NaLiSe₂ [No. 187] by GGA-PBEsol → enthalpy of formation -0.8 eV/atom
ZrTi₃O₈ [No. 10] by r2SCAN meta-GGA → distance from oxygen to the closest atom in its first coordination shell 1.961 angstrom, maximum first-shell O–neighbour separation r_max 2.120 angstrom
GeSnO₃ [No. 221] by GGA-PBEsol (remark: without LO-TO splitting) → highest Γ-point phonon frequency 758 1/cm
CoCu₂ [No. 225] by SevenNet-0 (machine-learned potential) (remark: without LO-TO splitting) → highest Γ-point phonon frequency 204 1/cm